Computed values

1. InCuCs$_2$Cl$_6$ (No. 164): r2SCAN+rVV10 formation energy per atom -1.70 eV atom⁻¹
2. Bi$_5$Ba$_4$K$_7$ (No. 82): DFT-r2SCAN formation energy per atom -0.80 eV atom⁻¹
3. AgLuS$_2$ (No. 166): HSEsol formation energy per atom -1.46 eV atom⁻¹
4. Mg$_2$Ca$_3$B$_{14}$ (No. 139), no spin: DFT-r2SCAN formation energy per atom -0.33 eV atom⁻¹
5. HgCl (P21/c): r2SCAN+rVV10 formation energy per atom -0.70 eV atom⁻¹; vs measured: Hg2Cl2 (I4/mmm): formation enthalpy -265.22 kJ/mol (298 K)
6. PaOs2Si2 (I4/mmm): DFT-PBEsol formation energy per atom -0.70 eV atom⁻¹
7. Be$_4$Ni$_5$ThSi$_4$ (No. 140): DFT-r2SCAN formation energy per atom -0.54 eV atom⁻¹
8. Sc$_2$HgLi$_2$Te$_5$ (No. 160): r2SCAN+rVV10 formation energy per atom -1.07 eV atom⁻¹
9. GaRh$_2$Li$_7$ (No. 74): DFT-r2SCAN formation energy per atom -0.20 eV atom⁻¹
10. Zn$_2$GeS$_4$ (No. 82): DFT-PBE formation energy per atom -0.59 eV atom⁻¹
11. HgIBr (No. 19): DFT-r2SCAN formation energy per atom -0.46 eV atom⁻¹
12. BaNi2Si2 (Cmcm): DFT-r2SCAN formation energy per atom -0.59 eV atom⁻¹
13. AgCoF3 (C2/c): r2SCAN+U formation energy per atom -1.89 eV atom⁻¹
14. Fe$_4$Rb$_4$O$_7$Cl$_2$ (No. 147): DFT-PBE formation energy per atom -1.53 eV atom⁻¹
15. Mo$_3$O$_3$Cl$_{11}$ (No. 8): DFT-r2SCAN formation energy per atom -1.28 eV atom⁻¹
16. Ti$_3$Hf$_2$Si$_3$ (No. 193): DFT-r2SCAN formation energy per atom -0.66 eV atom⁻¹
17. YbClF (No. 129): PBE0 formation energy per atom -3.25 eV atom⁻¹
18. PtBeAl3 (P3m1): DFT-PBE formation energy per atom -0.40 eV atom⁻¹
19. HfCaO$_3$ (No. 63): DFT-r2SCAN formation energy per atom -3.59 eV atom⁻¹; vs measured: HfCaO3 (Pnma): formation enthalpy -433 kcal/mol, or -3.755 eV/atom (298 K)
20. Ca4Cu5O10 (C2/m): DFT-r2SCAN formation energy per atom -1.81 eV atom⁻¹
21. Rb$_3$Ta$_3$O$_{12}$B$_2$ (No. 189): DFT-PBE formation energy per atom -2.61 eV atom⁻¹
22. S$_{18}$Cl$_2$ (No. 5): r2SCAN+D4 formation energy per atom -0.02 eV atom⁻¹
23. TiAgO$_3$ (No. 57): DFT-r2SCAN formation energy per atom -1.92 eV atom⁻¹
24. Ba$_2$B$_6$O$_{11}$ (No. 6): DFT-r2SCAN formation energy per atom -2.79 eV atom⁻¹